{"compound": "Fe5B2Ge", "space_group": "I4/mcm", "system": "in the unit cell of Fe5B2Si", "method": "GGA-PBEsol", "magnetic moment [μB/atom]": 1.07}
{"compound": "Mn6CoHgO12", "space_group": "R-3", "method": "r²SCAN", "magnetic moment [μB/atom]": 1.27}